First-principles data

Crystal; Space group; System; Theory; Remark; Result
diamond cubic Si; Fd-3m; Sb on Si's site next to interstitial N, charge +1, spin 1/2, about Cs symmetry, nucleus: Si with 4 Si at 2.36 to 2.37 Å, 9.54 Å from the atom with the most spin; HSE06; sensitive to the k-mesh; "N↑ − N↓ in the atom's Voronoi cell 0.011 electrons; s contribution to the site's PAW-sphere spin magnetisation 0.001 electrons; p-orbital spin population in the atom's PAW sphere 0.003 electrons"
the reaction Ti(NH2)(HF)F* → Ti(NH2)F* + HF* on N/Ti-terminated TiN(100); -; -; harmonic transition-state theory on RPBE//rev-vdW-DF2; "freeing the products takes more than this barrier; a reactant or product has no intact minimum"; "decadic logarithm of the forward rate coefficient in s⁻¹ at 200 °C 12.2; decadic logarithm of the forward rate coefficient in s⁻¹ at 300 °C 12.3; decadic logarithm of the forward rate coefficient in s⁻¹ at 400 °C 12.4"
β-Si3N4(0001) (6.0 NH2/nm², 6.0 NH/nm²); -; "C atom (in a molecule with no bond to the surface; bonded to 3 H and C) of intact adsorbed acetic acid, 0.67 nm⁻² coverage"; r²SCAN+rVV10; -; "C–H bond length 1.09 Å; carbon–carbon bond length 1.50 Å; vertical distance above the highest heavy atom of the adsorbate-free surface 3.4 Å"
bare W(110); -; "reaction MoO2Cl2 → MoO2Cl2* (between the inhibitors) at a full inhibitor layer of butylphosphonic acid (bound by BuPO3H2 → PC4H10O3* + ½ H2; 5.4 per nm²), less one molecule per cell,, 1.48 nm² cell, gas at 10 Pa"; transition-state theory on r²SCAN+rVV10; "not checked against measurements; from a constrained structure, not a true saddle; the adsorbed precursor is ionized, so this holds only at about one per cell; the inhibitors move aside, over an unknown barrier; the reference layer relaxed to a lower form; the top may be a constrained point on the way into the layer; with estimated vibrations"; "log10(net TOF / s⁻¹) at 250 °C, without competing reactions 4.2; log10(net TOF / s⁻¹) at 400 °C, without competing reactions 4.0; log10(net TOF / s⁻¹) at 550 °C, without competing reactions 3.6"
reaction SiH2SiH2* → 2 SiH2* on Si/Ti-terminated C54-TiSi2(131) (axes a < b < c); -; -; rev-vdW-DF2; not checked against measurements; ΔE of reaction with adsorbates at infinite separation -0.94 eV
a-SiO2 with 4.1 OH/nm²; -; "reaction O-H* + (O)2ZrCl2* → (O)3ZrCl* + HCl (later ligand exchange; following O-H* + ZrCl4 → O-ZrCl3* + HCl and then O-H* + O-ZrCl3* → (O)2ZrCl2* + HCl; the grafted Zr is bonded to two O and one OH of the surface), surface supercell of 1.45 nm²"; r²SCAN+rVV10; "not checked against measurements; one patch of a glass that a learned potential made"; "ΔE_rxn (separated products) 1.32 eV; ΔEr to the adsorbed product state, prior to desorption 0.70 eV; product desorption energy 0.62 eV"
otherwise clean (2×1)-Si(001) with a lone C atom right below the active site; -; "reaction SiH2* → SiH* + H* (decomposition of an adsorbed fragment; the group's H moves to a surface Si atom that is two bonds from its site) bridging the two atoms of one dimer (Si and Si), surface supercell of 2.36 nm²"; rev-vdW-DF2//r²SCAN+rVV10; not checked against measurements; reaction energy ΔE -0.46 eV
alpha-pentatantalum trisilicide; I4/mcm, no. 140; r2SCAN-optimized geometry; LAK; -; "areal ballistic conductance for transport normal to the (001) plane 0.442 ×10¹⁵ S/m²; areal ballistic conductance for transport normal to the (100) plane 0.425 ×10¹⁵ S/m²; areal ballistic conductance for transport normal to the (110) plane 0.433 ×10¹⁵ S/m²; areal ballistic conductance for transport normal to the (101) plane 0.433 ×10¹⁵ S/m²; areal ballistic conductance for transport normal to the (111) plane 0.437 ×10¹⁵ S/m²"
NH3 adsorbed on Mo(110) precovered with 8.0 O per nm²; -; 1.12 nm² cell; optB88-vdW//rev-vdW-DF2; the same calculation in rev-vdW-DF2 missed its lab check on clean surfaces; "adsorbate binding energy (negative = attractive) -1.19 eV; adsorption energy relative to that on the clean surface (positive = destabilized) -0.07 eV"
bare monoclinic HfO2(-111); -; "etch step *HfF + HF(g) → *HfF-F + H (on 1 O) (HF splitting its H-F bond; once the site has reacted with 1 HF), 1.31 nm² cell"; r²SCAN+rVV10; the saddle covers only a later part of the step; "hafnium-fluorine distance in the transition-state geometry, for the bond that forms 2.70 Å; r(F-H) at the TS, bond broken 1.91 Å; lower bound for the TS imaginary mode (magnitude) 85 cm⁻¹"
Ir(Me-amd)(CO)2/purge/O2/purge/NH3/purge sequence for thermal ALD of Ir on Ir(111); -; doses: 10 Pa for 2 s then 100 Pa for 10 s then 100 Pa for 10 s, with 5 s purges, Me-amd: N,N'-dimethylacetamidinate; a mean-field microkinetic model on optB88-vdW//rev-vdW-DF2 (worse than guessing on published processes); "this model missed its lab check; the model has no sink for the precursor's carbon, so any that stays limits growth; unlimited, CVD-like growth from an endless supply of gas, with solid C favoured; the outcome rests on a by-product's vapour pressure, which is very unsure"; net Ir gain per ALD cycle at a substrate temperature of 400 °C 410 atoms/nm²
amorphous InGaZnO4 of low density (4.75 g/cm³); -; O atom (bonded to 2 In, 1 Ga and 1 Zn at 1.85 to 2.31 Å), defect-free, quenched sample 4; HSE06 on r²SCAN geometries; "such values missed their lab check; a learned potential made the glass"; ¹⁷O QCC (C_Q) 2.53 MHz